crystal & symmetry & system & method & calculated VBM–CBM gap [eV] \\
\hline
TiCo3Al2 & Cmmm & (010) surface, 6.1 Å film & PBEsol+DMFT & 0.00 \\
monoclinic Ag$_3$KTe$_2$ & C2/m, No. 12 & - & r²SCAN & 0.58 \\
delta-AlLiO$_2$ & - & (110) surface, 8.2 Å thick layer & HSE & 5.32 \\
tetragonal AlMgPt$_2$ & I4/mmm, No. 139 & (100) surface, 10.2 Å thick layer & HSE03+SOC & 0.00 \\
trigonal BiCsF$_6$Hg & P312, No. 149 & (11-20) surface, 9.4 Å thick layer & r²SCAN & 3.40 \\
orthorhombic STeW & Imm2, No. 44 & atomically thin sheet, layer number N = 1 & HISS & 1.74 \\
AcLaS$_4$ & - & film, in (010) orientation,, thickness: approx. 8 Å, indexing: ordered cell, substitution: Y for outermost Ac & SOGGA & 1.19 \\
Ca2AgBiS4 & P2/m & - & PBE0 & 2.79 \\